First-principles data

Q: What does GGA-PBEsol give for RbTh2(AsO4)3 (C2/c, monoclinic)?
A: The G is 40 GPa and the modulus of elasticity in tension is 103 GPa.

Q: What does r²SCAN give for Ni4Cu4Al (I4/mmm)?
A: The G is 70 GPa and the modulus of elasticity in tension is 188 GPa.